First-principles data

With r²SCAN+rVV10, we obtain for Ac4Si2PO8Cl (P21/m) a mean atomic volume of 17.2 Å³ per atom. With DFT (r2SCAN), we obtain for Ta3GeC2 (P63/mmc) a mean atomic volume of 13.1 Å³ per atom.